Simulation summary

We ran r²SCAN on Cl-for-Si substitution at the (114)[1-10] symmetric tilt grain boundary in WSi2 with the C11b structure (lowest-energy site, one solute atom per 0.82 nm²) and found that its r_min(Cl–W) measured from the solute is 2.29 Å, its r_min(Cl–Si) measured from the solute is 2.68 Å, its net atomic charge of the Cl solute (Bader) is -0.72 e and its Cl solute Voronoi volume is 16.2 Å3.